First-principles data

According to HSE06 + spin-orbit coupling, cadmium telluride/Cd0.0625Mg0.9375Te, coherently strained to (001)-oriented CdTe has a conduction band offset Ec(Cd0.0625Mg0.9375Te) − Ec(CdTe) of 0.889 eV, a valence band offset Ev(CdTe) − Ev(Cd0.0625Mg0.9375Te) of 0.611 eV, a calculated band gap of CdTe of 1.266 eV and a calculated band gap of Cd0.0625Mg0.9375Te of 2.767 eV.